Within r2SCAN meta-GGA, GaZn₃Cu₆ in No. 11 is found to have an elastic constant (C44) of 70.0 GPa, an elastic constant (C55) of 35.7 GPa, an elastic constant (C66) of 83.2 GPa, an elastic constant (C15) of -35.7 GPa, an elastic constant (C25) of 7.1 GPa and an elastic constant (C35) of 30.9 GPa.
Al₇Ag₂Sr₃ in No. 166 was studied in r2SCAN meta-GGA, where its elastic constant (C11) equals 112 GPa, its elastic constant (C12) equals 31.9 GPa, its elastic constant (C13) equals 35.8 GPa, its elastic constant (C33) equals 125 GPa, its elastic constant (C44) equals 43.3 GPa and its elastic constant (C14) equals -3.5 GPa.
Mg₃Te₂O₆Br₂ in No. 12 was studied in r²SCAN+rVV10 (remark: elastically unstable), where its elastic constant (C46) equals -2.9 GPa.
Ti₄C₂SbAs in No. 187 was studied in r2SCAN meta-GGA, where its elastic constant (C11) equals 253 GPa, its elastic constant (C12) equals 130 GPa, its elastic constant (C13) equals 98.3 GPa, its elastic constant (C33) equals 291 GPa and its elastic constant (C44) equals 118 GPa.